{"compound": "Pt2S2Se4Sn", "space_group": "C2/m, monoclinic", "system": "2D sheet, 1-layer slab", "method": "r2SCAN+D3(BJ)", "cleaving energy [J m⁻²]": 0.37}
{"compound": "Mo4S4Se6W", "space_group": "Cm, monoclinic", "system": "2D sheet, 2-layer", "method": "rVV10", "cleaving energy [J m⁻²]": 0.47}
{"compound": "PtSSe3Zr", "space_group": "Pm, monoclinic", "system": "2D sheet, 1-layer slab", "method": "r2SCAN+D3(BJ)-ATM", "cleaving energy [J m⁻²]": 0.31}
{"compound": "FePbO3", "space_group": "R-3", "system": "sheet, 2 layers", "method": "r2SCAN+rVV10", "cleaving energy [J m⁻²]": 0.23}
{"compound": "NiPtS4", "space_group": "P2/m, monoclinic", "system": "2D sheet, 2-layer", "method": "rev-vdW-DF2", "cleaving energy [J m⁻²]": 0.48}
{"compound": "As3Se4", "space_group": "R-3m, rhombohedral", "system": "2D sheet, 1-layer slab", "method": "r2SCAN+rVV10", "cleaving energy [J m⁻²]": 0.33}
{"compound": "GaIn7Se8", "space_group": "Cm, monoclinic", "system": "2D sheet, 2-layer", "method": "rVV10", "cleaving energy [J m⁻²]": 0.35}
{"compound": "tellurium trioxide", "space_group": "C2/m, monoclinic", "system": "2D sheet, 1-layer slab", "method": "r2SCAN+D3(BJ)", "cleaving energy [J m⁻²]": 0.27}
{"compound": "CuC4N2H4Cl2", "space_group": "C2/m, monoclinic", "system": "2D sheet, 1-layer slab", "method": "rVV10", "cleaving energy [J m⁻²]": 0.38}
{"compound": "H2S2Sr", "space_group": "P-3m1, trigonal", "system": "2D sheet, 4-layer", "method": "rVV10", "cleaving energy [J m⁻²]": 0.28}
{"compound": "Cl2HTl", "space_group": "P2_1/m, monoclinic", "system": "2D sheet, 3-layer", "method": "r2SCAN+rVV10", "cleaving energy [J m⁻²]": 0.16}
{"compound": "FI2KSn", "space_group": "P2_1/m, monoclinic", "system": "2D sheet, 2-layer", "method": "SevenNet-0+D3(BJ) (machine-learned potential)", "cleaving energy [J m⁻²]": 0.27}
{"compound": "Ga2SSe", "space_group": "Pmn2_1, orthorhombic", "system": "2D sheet, 2-layer", "method": "HSE06+D3", "cleaving energy [J m⁻²]": 0.20}
{"compound": "MoS4W", "space_group": "Cm, monoclinic", "system": "2D sheet, 2-layer", "method": "r2SCAN+D3(BJ)", "cleaving energy [J m⁻²]": 0.47}
{"compound": "AsP5", "space_group": "Cm, monoclinic", "system": "2D sheet, 3-layer", "method": "HSE06+D3", "cleaving energy [J m⁻²]": 0.32}
{"compound": "Bi2S3Sb4Te6", "space_group": "Cm, monoclinic", "system": "2D sheet, 1-layer slab", "method": "PET-OMat-S+D3(BJ) (machine-learned potential)", "cleaving energy [J m⁻²]": 0.37}